Computed values

At the AMSET in r2SCAN with spin-orbit coupling level, Lu6Y4Te15 (space group C2/m) (temperature: 300, carriers: electrons, doping: 19) shows an n-type carrier mobility at 300 K computed with AMSET of 35 cm²/Vs, a S (AMSET, n_e = 10¹⁹ cm⁻³, T = 300 K) of -317 μV K⁻¹ and a peak n-type thermoelectric power factor S²σ at 300 K from AMSET of 16.9 μW/(cm K²).